First-principles data

Formula	System	Functional	Remark	Isotropic ¹¹⁵In hyperfine coupling (mean over 11 sites where that is In) [MHz]	Isotropic ¹¹⁵In HFCC (minimum over 11 sites with In as that atom) [MHz]	¹¹⁵In isotropic hyperfine constant A$_{iso}$ (highest of the 11 sites at which that atom is In) [MHz]	Scatter (1σ) of the isotropic ¹¹⁵In hyperfine coupling (over 11 sites where that is In) [MHz]
amorphous InGaZnO$_4$	metal with the most spin at an O vacancy holding one H (charge 0; with one electron trapped on metals)	DFT-r2SCAN	not checked against measurements; a learned potential made the glass; this method's Ga and In couplings were 30 to 70% too small in two measured radicals; the isotropic part lacks core polarization; such forms are almost never the stable ones; most sites may ionize in a larger cell; some sites aren't minima in HSE06; some sites ionize in HSE06	5178	2115	7693	1714